DFT results

crystal; symmetry; method; formation enthalpy [eV per atom]
CHf4PSi2; P-3m1; optB86b-vdW; -0.83